DFT results

1. hafnium orthosilicate [#141], Cu substitutional on Hf, charge +1, spin 2, about C1 symmetry, nucleus: Cu with 5 O at 1.93 to 2.06 Å, part of the defect and with the most spin: PBEsol on HSE06 geometries (remark: transition-metal guests' couplings missed their lab check; a lower, rearranged state exists; the orbital term is left out, and may be large) axial ⁶³Cu hyperfine coupling b (A∥ = a + 2b) 4.58 MHz
2. Ti adatom on Pt(100): transition-state theory on RPBE with r²SCAN+rVV10's prefactor (remark: the same calculation in r2SCAN+rVV10 missed its lab check on barriers; the adatom is metastable, as it's lower once it enters or rearranges the surface) rate per path of hopping in the easiest direction (25 °C) 2.4e-10 s⁻¹, rate per path of hopping in the easiest direction (100 °C) 6.9e-06 s⁻¹, rate per path of hopping in the easiest direction (250 °C) 0.85 s⁻¹, rate per path of hopping in the easiest direction (400 °C) 570 s⁻¹